Computed values

We ran DFT-PBEsol on NbW2Mo (Immm) and found that its transverse elastic wave velocity in the polycrystal is 2.932 km s⁻¹ and its θD^el is 387.3 K.
When a neutral Cr vacancy (site 3 of 3) in Nb4WCr3N4 (P4mm) (48-atom cell, from the pure elements) is calculated with r2SCAN+rVV10, the ΔEf is 2.83 eV.
When SbAs (Imm2) is calculated with rev-vdW-DF2, the alloy formation energy referenced to the Imma phases of antimony and arsenic is -14.52 meV/atom.
We ran DFT-HSE06 on the Nb2O3 (110) surface (C2/c) (8.8-Å-thick slab) and found that its electron work function is 4.18 eV.
We ran DSH on a neutral Al antisite on the Sb site (site 2 of 3) in GaAl5As3Sb3 (Pm) (supercell size: 48 atoms) (remark: doubtful) and found that its theoretical largest energy gap near the Fermi level is 0.783 eV and its theoretical energy gap between occupied and unoccupied states is 0.783 eV.
We ran DFT-HSE06 on the AgZnVO4 (100) surface (I-4) (7.6-Å-thick slab) and found that its γ_surf is 0.44 J m-2.
We ran PET-OMat-S (machine-learned potential) on InAl2GaAs2P2 (Pmm2) and found that its mixing enthalpy with respect to Pmm2 InGa3As2P2 and Pmm2 InAl3As2P2 is -0.517 meV/atom.
We ran WC on a neutral Cl vacancy in a sheet of AsSeCl (36-atom cell) (remark: doubtful) and found that its electron affinity is 4.93 eV.
We ran DFT-r2SCAN on Zn at the Co position (site 2 of 6) in FeCo2Ni (P3m1) (dopant: Zn, 16.7%) and found that its DOS near EF (about ±0.4 eV) is 0.757 states/eV per atom, its spin polarization near the Fermi level is -63.07 %, its net spin magnetization integrated over the cell is 18.91 Bohr magnetons and its max. atomic spin moment ms is 2.802 Bohr magnetons.
When the Fe2PtPdNi2 (110) surface (P4/mmm) (3.7-Å-thick slab) is calculated with r2SCAN+rVV10, the γ_surf is 2.37 J m-2.
We ran PBEsol+SOC on TmPt3 (Pm-3m) and found that its net spin moment is 0.41 μB per atom.
When Fe7Co2 (P-3m1) is calculated with PET-OMat-S (machine-learned potential) (remark: without LO-TO splitting), the top zone-centre optical mode is 280 cm^-1.
When the Sr2CdO3 (11-20) surface (P-3m1) (10.6-Å-thick slab) is calculated with DFT-r2SCAN, the theoretical minimum direct band gap is 2.015 eV.
We ran DFT-PBEsol on a neutral Au antisite on the In site (site 4 of 4) in Au7AgIn6Sn2 (Pmm2) (32-atom host supercell, chemical potentials taken from the elemental phases) and found that its ΔEf is 0.64 eV.
We ran DFT-HSE06 on the CaMg4La5 (110) surface (P4/mmm) (5.6-Å-thick slab) and found that its DOS near EF (about ±0.2 eV) is 0.901 states/eV per atom.
We ran DFT-r2SCAN on the Zr2Ru3PdSi3 (010) surface (Amm2) (5.4-Å-thick slab) and found that its average nearest-neighbor distance is 2.473 angstrom, its height difference between the highest and lowest nuclei in the film is 3.964 angstrom and its shortest interatomic distance d_min is 2.379 angstrom.
When Br substituting for S (site 4 of 7) in TaW3S7Te (P3m1) (1 in 28) is calculated with r2SCAN+rVV10, the DOS near EF (about ±0.4 eV) is 0.272 states/eV per atom.
When a film with its surfaces parallel to the (001) planes of YS (slab thickness of about 11 Å) is calculated with DFT-PBEsol, the DOS near EF (about ±0.2 eV) is 0.511 states/eV per atom.
We ran DFT-PBEsol on the BaSr3Cu2 (110) surface (C2/m) (12.5-Å-thick slab) and found that its DOS near EF (about ±0.2 eV) is 0.866 states/eV per atom.
We ran vdW-DF3-opt2 on Sr5CaO6 (C2/m) and found that its harmonic mean of the directional hole effective masses is 0.844 m₀.
When Pd4Pt4SiGe3 (I4mm) is calculated with DFT-PBEsol, the E_form is -0.53 eV atom⁻¹.
When Ti at the Sr position in tetragonal perovskite SrHfO3 (sublattice concentration 1/8) is calculated with mBJ, the net spin magnetization integrated over the cell is 2 Bohr magnetons and the max. atomic spin moment ms is 1.777 Bohr magnetons.
When Pt2PdB (Cmcm) is calculated with DFT-HSE06 (remark: doubtful: it includes the strain energy of another functional's geometry), the E_form is -0.32 eV atom⁻¹.
We ran DFT-HSE06 on the Sr2Zn3O5 (010) surface (Immm) (4.2-Å-thick slab) and found that its γ_surf is 0.69 J m-2.